Calculated properties

Q: What does DFT-PBE give for the Na_Sn defect in Pb2Se2SnTe (space group C2/m) (on 1 of 5 sublattice sites) (remark: doubtful)?
A: The substitutional energy is -0.9 eV.

Task: estimate the DFT-PBE result for the Sb_Nb defect in Ba2NbO6Zr (space group Fm-3m) (on 1 of 4 sublattice sites).
Answer: substitutional energy 4.6 eV

Q: What does DFT (LDA) give for the Si_In defect in ordered In0.5Ga0.5AlO3 (space group Cm) (on 1 of 4 sublattice sites) (remark: doubtful: it includes the strain energy of another functional's geometry)?
A: The substitutional energy is -1.5 eV.

Q: What does MACE-MPA-0 (machine-learned potential) give for the Cl_O defect in copper(II) oxide (space group P63mc) (on 1 of 18 sublattice sites)?
A: The substitutional energy is 0.4 eV.

Task: estimate the DFT-r2SCAN result for the Y_Zr defect in ordered Hf0.25Ti0.25Zr0.5O2 (space group C222) (on 1 of 6 sublattice sites).
Answer: substitutional energy 2.8 eV

Q: What does DFT-PBEsol give for the Sn_Al defect (next to 1 Bi and 3 Sb) in Al3BiGaSb3 (space group Pmm2) (on 1 of 12 sublattice sites) (remark: doubtful)?
A: The substitutional energy is 0.6 eV.

Task: estimate the DFT-PBEsol result for the Zn_Ga defect in ordered In0.25Ga0.75As (space group P-43m) (on 1 of 12 sublattice sites) (remark: doubtful).
Answer: substitutional energy 0.5 eV

Task: estimate the PBEsol+D3(BJ) result for Br substituting for Se (site 2 of 3) in Ga4TeSe3 (space group P3m1) (1 in 12) (remark: doubtful: it includes the strain energy of another functional's geometry).
Answer: substitutional energy 0.5 eV

Task: estimate the DFT-PBEsol result for the As_Ge defect in GeSi5 (space group C2/m) (on 1 of 6 sublattice sites).
Answer: substitutional energy 0.3 eV

Q: What does DFT-PBE give for the As_Sb defect (next to 3 Ga and 1 In) in Ga2InSb3 (space group P3m1) (on 1 of 12 sublattice sites)?
A: The substitutional energy is -0.1 eV.

Task: estimate the SCAN result for the Y_Sr defect in Pt2Sr (space group Fd-3m) (on 1 of 8 sublattice sites) (remark: doubtful: it includes the strain energy of another functional's geometry).
Answer: substitutional energy -0.8 eV

Task: estimate the rev-vdW-DF2 result for the Bi_Ta defect in MoSe4Ta (space group P-6m2) (on 1 of 4 sublattice sites).
Answer: substitutional energy 4.0 eV